DFT results

At the RPBE level, the zinc impurity at a Σ13 (510)/[001] symmetric tilt grain boundary in face-centered cubic copper (number of solute atoms per unit GB area = 1.02 nm⁻²) (remark: the same calculation in r2SCAN missed its lab check) shows a lowest segregation energy E_seg,min with respect to the most stable solute site in bulk Cu (negative if bound) of -0.20 eV.